DFT results

Task: estimate the PET-OMat-S+D3(BJ) (machine-learned potential) result for triclinic Cd3HgMgSeTe4 (space group P1).
Answer: arithmetic mean of the Voigt and Reuss shear moduli 12.52 GPa, E_Hill 34.08 GPa, highest Γ-point phonon frequency of the simulation cell 281.1 cm⁻¹, mixing energy relative to Cd4HgSeTe4 and Mg4HgSeTe4 in the I-4 structure 0.307 meV atom⁻¹, polycrystalline Poisson's ratio ν (Hill average) 0.361 and longitudinal sound speed in the polycrystalline material 3.155 km s⁻¹

Q: What does PET-OMat-S (machine-learned potential) give for neutral Va_Co (next to 4 Ga and 4 Zn) in tetragonal Co4ZnGa3 intermetallic (space group P4/mmm) (relative to the pure elements, supercell of 32 atoms)?
A: The formation energy E_f is 0.3 eV.

Task: estimate the TM result for a film, in (001) orientation, of PtN2 (platinum nitride) (≈12 Å thick, N → Sb substitution at the outermost N sites).
Answer: ionisation energy 3.9 eV

Q: What does r2SCAN+D3(BJ) give for P substituting for S (site 1 of 7) in TaMo3S7Te (space group P3m1) (1 in 28)?
A: The DOS within ~0.4 eV of EF is 0.223 states/eV per atom.

Q: What does r²SCAN give for Ge_Al (9-fold site) in orthorhombic PdAl3 intermetallic (space group Pnma) (1 in every 24 substituted)?
A: The unit-cell edge length a is 6.626 Å, the unit-cell parameter b is 7.825 Å, the lattice constant c is 5.016 Å, the ⟨d⟩ from the doped site to its 9 NNs is 2.785 Å and the relative variation of the volume per atom is 0.275 %.

Q: What does SevenNet-l3i5 (machine-learned potential) give for the (010) surface of BaAu2SnS4 (space group I222) (7.7 Å film)?
A: The surface energy σ is 0.0 J/m^2.

Q: What does optB88-vdW give for trigonal AuIn2 intermetallic (space group P31m)?
A: The DOS within ~0.4 eV of EF is 0.410 states/eV per atom.

Task: estimate the r²SCAN result for La4Pt3Au (space group Pmm2).
Answer: DOS within ~0.4 eV of EF 0.752 states/eV per atom

Q: What does r2SCAN+rVV10 give for the (110) surface of Hf5Te4 (space group I4/m) (22.5 Å film)?
A: The surface energy σ is 0.7 J/m^2.

Task: estimate the r²SCAN result for orthorhombic Ti2TaP (titanium tantalum phosphide) (space group Cmcm).
Answer: unit-cell edge length a 3.405 Å, unit-cell parameter b 9.404 Å, lattice constant c 7.713 Å, crystal density 8.275 g/cm³, nearest-neighbor distance averaged over all atoms 2.518 Å and Ta–neighbour distance averaged over the 15 closest atoms 2.997 Å

Q: What does GGA-PBEsol give for Ir_In in rhombohedral In2O3 (1 in every 12 substituted)?
A: The calculated highest occupied to lowest unoccupied eigenvalue gap is 0.000 eV.

Q: What does r²SCAN give for Pt substituting for Ni in PdNiZn5 (space group P4/mmm) (1 in 4) (remark: doubtful)?
A: The ΔE_sub is -1.0 eV.